ZnAlC (F-43m) | DFT (PBEsol) | lowest optical-branch frequency at the BZ center (negative for an imaginary mode) 191.1 cm^-1
Ga$_6$SbAs$_5$ (P3m1), +4.5% biaxial strain parallel to (11$\bar{2}$0) | GFN1-xTB (tight binding) | E$_{strain}$ 32.85 meV per atom | mean biaxial stress (tension positive) 4.511 GPa
InGa$_2$Al$_3$P$_6$ (Pm) | DFT (PBEsol) | volume 21 Å3/atom
cubic strontium stannate (Pm$\bar{3}$m) | HSE06@PBE | calculated energy band gap 3.1 eV; vs measured: SrSnO3 (perovskite, Pnma): optical gap = 4.06 eV
L12 MnPt$_3$ | DFT (PBE) (remark: doubtful) | modulus of rigidity (Hill average) 89.86 GPa | Young's modulus (Voigt–Reuss–Hill average) 237.0 GPa | c$_{11}$ 304.9 GPa
rutile (titanium dioxide) | GW (G0W0 from PBE) | calculated minimum direct band gap 3.206 eV; vs measured: smallest direct gap = 3.2 eV (rutile)
CoAg (P6$_3$/mmc) | DFT (LDA) | formation enthalpy 0.5 eV atom⁻¹
BiTaSe$_4$ (P$\bar{6}$m2), -0.75% biaxial strain parallel to (0001) | PBE+D3(BJ) | lattice strain Δd/d$_0$ of the (0001) planes 0.458 %
Co$_6$CuAl (P4/mmm) | MACE-MPA-0 (machine-learned potential) | volume 11 Å3/atom
Sn$_2$GeSiO$_8$ (I$\bar{4}$) | HSE06@PBE | calculated energy band gap 3.1 eV
rutile zinc fluoride, +3% strain along the [001] axis, no transverse cell relaxation | DFT (LDA) | calculated energy band gap 3.2 eV; vs measured: unstrained ZnF2 (P42/mnm): band gap = 7.0 eV
PbMgSSe (Pm) | DFT (LDA) | calculated energy band gap 0.0 eV
HfTiSi$_4$ (F222) | optB88-vdW (remark: doubtful: it includes the strain energy of another functional's geometry) | formation enthalpy -0.4 eV atom⁻¹
Pb$_3$HfTi$_2$O$_9$ (Cmmm) | DFT (PBE) (remark: doubtful: it includes the strain energy of another functional's geometry) | formation enthalpy -2.4 eV atom⁻¹
In (I-43d), -2% biaxial strain in the (001) plane | DFT (PBEsol) (remark: doubtful: the k-mesh, or the interpolation on it, may be too coarse) | electronic density of states near the Fermi level (within about 0.2 eV) 0.489 states/eV per atom
SnGeTe$_4$ (Cmmm) | DFT (PBE) | volume 34 Å3/atom